Calculated properties

compound	space group	case	functional	remark	result
Sn<sub>2</sub>LaKO<sub>6</sub>	P4/mmm	-	SevenNet-l3i5 (machine-learned potential)	-	C<sub>44</sub> 71.84 GPa; VRH Poisson's ratio 0.266; longitudinal sound velocity v<sub>l</sub> (polycrystalline) 6.447 km/s; shear sound speed (polycrystalline) 3.641 km/s; Debye temperature from elastic constants 502.2 K
ScGaN<sub>2</sub>	P3m1	-	SevenNet-0+D3(BJ) (machine-learned potential)	-	E<sub>f</sub> -1.13 eV atom⁻¹
SnZrS<sub>4</sub>	-	two-dimensional crystal, -0.5% in-plane biaxial strain	PBE	-	electron affinity 6.29 eV
Sn<sub>2</sub>S<sub>3</sub>Se	-	two-dimensional crystal	HSE06@PBE	doubtful	ionisation energy 6.99 eV
InAg<sub>2</sub>N<sub>2</sub>I	I-4m2	+1% isotropic strain within the (001) plane	PBEsol	-	volume 17.4 Å^3/atom
BVC<sub>2</sub>	R3m	-	PBEsol	doubtful: it includes the strain energy of another functional's geometry	E<sub>f</sub> 0.43 eV atom⁻¹
Fe<sub>3</sub>Al (triiron aluminide)	Fm-3m	-	SCAN	doubtful	volume 11.9 Å^3/atom
Ge3S5Te	-	sheet	PBE	-	electronic density of states near the Fermi level (within about 0.2 eV) 0.202 states/eV per atom
Mn<sub>4</sub>LuBa<sub>2</sub>O<sub>8</sub>	Cmmm	-	r2SCAN	-	net magnetization 1.19 μB per atom
Zn<sub>3</sub>CdMgO<sub>5</sub>	R3m	+3% isotropic strain within the (10-10) plane	SevenNet-l3i5+D3(BJ) (machine-learned potential)	-	ΔE vs. the undeformed cell 12.04 meV/atom; mean in-plane stress (negative in compression) 4.996 GPa
Ti<sub>2</sub>Si<sub>3</sub>C<sub>3</sub>Sn<sub>2</sub>	R3m	-	PBEsol	-	mass density 4.923 g cm⁻³; mean nearest-neighbour distance 2.139 angstrom; cell parameter a 3.152 angstrom; c 53.31 angstrom; average distance from the Ti site to its first coordination shell 2.624 angstrom
HfWO4	P4/mmm	+0.75% uniaxial strain along [001]	PBEsol	-	cell parameter a 3.535 angstrom; c 4.904 angstrom; mass density 11.55 g cm⁻³; mean nearest-neighbour distance 2.134 angstrom; minimum distance from Hf to its nearest neighbors 2.178 angstrom; maximum distance from Hf to its first-shell neighbors 2.178 angstrom
Zn2HfSiO6	R3	-	MACE-MPA-0 (machine-learned potential)	without LO-TO splitting	highest phonon wavenumber at q = 0 (without LO–TO splitting) 759 cm^-1
BiLiS<sub>3</sub>	R-3c	-	PBEsol	-	volume 21.6 Å^3/atom
PbGe	F-43m	+1.6% uniaxial strain along [111]	LDA	-	electronic density of states near the Fermi level (within about 0.2 eV) 0.168 states/eV per atom; mean Fermi velocity ⟨v<sub>F</sub>⟩ 8.258 10⁵ m/s; ΔE vs. the undeformed cell 1.854 meV/atom; uniaxial tensile stress (negative in compression) 1.195 GPa
V2W3N5	P-6m2	-	PBE	-	cell parameter a 2.830 angstrom; c 14.02 angstrom; mass density 12.36 g cm⁻³; mean nearest-neighbour distance 2.139 angstrom; minimum distance from V to its nearest neighbors 2.093 angstrom; maximum distance from V to its first-shell neighbors 2.113 angstrom